Simulation summary

1. Ge (germanium) in Fd3̄m, cubic, ordered alloy formed by replacing 1 out of every 16 Ge atoms with Al, electrically neutral F4̄3m cell of Ge₁₅Al, shear loading along [112̄] on (111), fully relaxed apart from the imposed shear: r2SCAN volume change (at 1.4% shear strain) 0.0 %, volume change (at 3.5% shear strain) 0.0 %, volume change (at 7% shear strain) 0.0 %, volume change (at 10.5% shear strain) -0.1 %, volume change (at 14% shear strain) -0.2 %, volume change (at 17.5% shear strain) -0.5 %
2. InN in P63mc, wurtzite structure, in tension along [10-10], other stresses relaxed: r2SCAN volume change (at 1% tensile strain) 0.4 %, volume change (at 2.5% tensile strain) 0.9 %, volume change (at 5% tensile strain) 1.8 %, volume change (at 7.5% tensile strain) 2.6 %, volume change (at 10% tensile strain) 3.4 %, volume change (at 12.5% tensile strain) 4.2 %
3. WSi₂ (tungsten disilicide) in I4/mmm, tetragonal, C11b structure, uniaxial tension along [111], all other stress components relaxed: r2SCAN volume change (at 1% tensile strain) 0.7 %, volume change (at 2.5% tensile strain) 1.8 %, volume change (at 5% tensile strain) 3.6 %, volume change (at 7.5% tensile strain) 5.4 %, volume change (at 10% tensile strain) 7.0 %
4. WC (tungsten carbide) in P6̄m2, hexagonal, WC-type, uniaxial tension along [0001], other stress components relaxed: r2SCAN volume change (at 1% tensile strain) 0.6 %, volume change (at 2.5% tensile strain) 1.6 %, volume change (at 5% tensile strain) 3.4 %, volume change (at 7.5% tensile strain) 5.0 %, volume change (at 10% tensile strain) 6.7 %, volume change (at 12.5% tensile strain) 8.5 %
5. InP in F-43m, ordered alloy with Ge on 1 of 8 In sites, neutral In7GeP8 cell of symmetry F-43m, in shear on (111) along [11-2], other stresses relaxed: r2SCAN volume change (at 21% shear strain) -2.3 %, volume change (at 24.5% shear strain) -3.1 %, volume change (at 28% shear strain) -3.9 %, volume change (at 31.5% shear strain) -4.7 %, volume change (at 35% shear strain) -5.7 %, volume change (at 38.5% shear strain) -6.7 %
6. VN (vanadium nitride) in Fm3̄m, cubic, under uniaxial tension along [110], all other stress components relaxed: r2SCAN (remark: in r2SCAN the structure is unstable, or nearly so, even before it's strained) volume change (at 45% tensile strain) 25.0 %, volume change (at 47.5% tensile strain) 27.0 %
7. NiSi (nickel monosilicide) in Pnma, orthorhombic, MnP-type (b shortest, c longest axis), in volumetric tension: r2SCAN volume change (at 0.8% mean linear strain) 2.4 %, volume change (at 2% mean linear strain) 6.1 %, volume change (at 4% mean linear strain) 12.5 %, volume change (at 6% mean linear strain) 19.1 %
8. ZrN (zirconium nitride) in Fm3̄m, cubic, under [100] uniaxial compressive stress: r2SCAN (remark: past the first instability in r2SCAN) volume change (at 23.5% compressive strain) -7.7 %, volume change (at 24% compressive strain) -6.7 %, volume change (at 24.7% compressive strain) -5.6 %, volume change (at 25% compressive strain) -3.2 %